Computed values

At the DFT (r2SCAN) level, BeZnGa4SnGeP8 (space group P-421m) shows a bulk modulus K of 85 GPa.
At the r2SCAN+rVV10 with HSE06 band edges level, the MgBr2(0001)/Na2S(111) heterojunction shows a valence band offset of MgBr2 with respect to Na2S of -3.32 eV and a conduction band offset of MgBr2 with respect to Na2S of -1.45 eV.
According to HSE06 + SOC, the InGaAs (In fraction 0.6875)/In0.25Al0.75As0.625Sb0.375 heterojunction, (001) orientation, at the in-plane lattice constant of InP has a conduction band offset of In0.25Al0.75As0.625Sb0.375 with respect to In0.6875Ga0.3125As of 1.08 eV, a valence band offset of In0.6875Ga0.3125As with respect to In0.25Al0.75As0.625Sb0.375 of -0.0585 eV, a computed bandgap of In0.6875Ga0.3125As of 0.477 eV and a computed bandgap of In0.25Al0.75As0.625Sb0.375 of 1.50 eV.
At the DFT (r2SCAN) level, the (110) surface of MnFe5RhPt (space group P4mm) shows a surface energy γ of 2.18 J/m^2.
According to r2SCAN+rVV10, I41/amd WB(001) on Fm-3m TiC(100) has an interfacial work of separation of 4.76 J/m^2, a shortest distance across the interface of 2.10 Å and a contact potential across the interface of 0.165 eV.
At the r2SCAN+rVV10 with HSE06 band edges level, a film of hexagonal Co(10-10) on BiOBr(001) (remark: this method failed a lab check: a barrier's change between two metals on one substrate) shows a Schottky barrier to the conduction band of -0.541 eV and a Schottky barrier to the valence band of 3.34 eV.
At the r2SCAN+rVV10 level, Au(111) grown on CaCO3(10-11) (remark: this method failed a lab check: work of separation) shows an interfacial work of separation of 0.440 J/m^2.
At the r2SCAN+rVV10 with HSE06 band edges level, the WS2/MoSe2 vdW heterojunction (remark: this method failed a lab check: barrier for holes) shows a valence band offset of MoSe2 with respect to WS2 of 0.224 eV.